Calculated properties

We ran r²SCAN+rVV10 on Li2YCl5 (lithium yttrium chloride) (Cmcm, orthorhombic) and found that its E_hull is 70 meV per atom, its cohesive energy is 4.11 eV atom⁻¹ and its mass density is 2.34 g/cm^3.